Calculated properties

Within r2SCAN+rVV10, hexagonal BeO (11-20) on top of monoclinic Nb2O5 (001) is found to have a separation work of 1.31 J/m2, a shortest distance across the interface of 1.58 Å and an interface dipole (ID) of -0.593 eV.
monolayer MoTe2 stacked on monolayer Mo0.25W0.75Te2 was studied in HSE06 with r2SCAN's spin-orbit shift, where its computed energy gap of Mo0.25W0.75Te2 equals 1.22 eV and its computed energy gap of MoTe2 equals 1.37 eV.
the rhombohedral MgTiO3 (01-12)/monoclinic TaON (100) heterojunction was studied in r2SCAN+rVV10 with HSE06 band edges, where its valence band offset E_v(MgTiO3) − E_v(TaON) equals -1.72 eV and its conduction band offset E_c(MgTiO3) − E_c(TaON) equals 0.473 eV.
Within r2SCAN+rVV10 with HSE06 band edges, the monoclinic As2Te3 (100)/hexagonal ZnO (10-10) heterojunction is found to have a valence band offset E_v(As2Te3) − E_v(ZnO) of 1.50 eV and a conduction band offset E_c(As2Te3) − E_c(ZnO) of -0.358 eV.